DFT results

1. K<sub>2</sub>NaSbSe<sub>4</sub> [I-42m, tetragonal]: r2SCAN+rVV10 field gradient Vzz (K) -1.81 ×10²¹ V/m², field gradient's asymmetry (K) 0.79, quadrupole coupling size (K) 2.64 MHz, highest NQR line (K) 1.45 MHz, field gradient Vzz (Na) -0.74 ×10²¹ V/m², field gradient's asymmetry (Na) 0.00
2. Ba<sub>4</sub>PtAg<sub>2</sub> [C2/m, monoclinic]: r²SCAN unscreened plasma energy of free electrons 2.37 eV, least unscreened plasma energy over polarisations 1.97 eV, lowest plasmon 6.11 eV, plasmonic quality −ε1/ε2 at 633 nm 0.35, sunlight absorbed by an opaque piece 48 %, daylight through a 10 nm film 45 %